Within DFT (LDA), Ba3PdO in Pnma (compare: mixture) is found to have a V0 (LDA) of 27.40 Å³ per atom and a formation energy in the local density approximation of -1.367 eV atom⁻¹.